Simulation summary

Ga2V3N (space group P4_132, no. 213) was studied in r2SCAN meta-GGA, where its rms atomic displacement of vanadium per Cartesian direction at 0 K equals 0.039 Å, its rms atomic displacement of gallium per Cartesian direction at 0 K equals 0.037 Å and its rms atomic displacement of nitrogen per Cartesian direction at 0 K equals 0.051 Å.
SmKSe2 (space group R-3m, no. 166) was studied in r2SCAN+rVV10, where its rms atomic displacement of potassium per Cartesian direction at 0 K equals 0.061 Å, its rms atomic displacement of samarium per Cartesian direction at 0 K equals 0.036 Å and its rms atomic displacement of selenium per Cartesian direction at 0 K equals 0.043 Å.
Cu3ZnCr8Se16 (space group R3m) was studied in r2SCAN meta-GGA, where its rms atomic displacement of copper per Cartesian direction at 0 K equals 0.047 Å, its rms atomic displacement of zinc per Cartesian direction at 0 K equals 0.046 Å, its rms atomic displacement of chromium per Cartesian direction at 0 K equals 0.043 Å and its rms atomic displacement of selenium per Cartesian direction at 0 K equals 0.040 Å.
Within r2SCAN meta-GGA, La3ScS6 (space group Pnnm) is found to have an rms atomic displacement of lanthanum per Cartesian direction at 0 K of 0.036 Å, an rms atomic displacement of scandium per Cartesian direction at 0 K of 0.048 Å and an rms atomic displacement of sulfur per Cartesian direction at 0 K of 0.052 Å.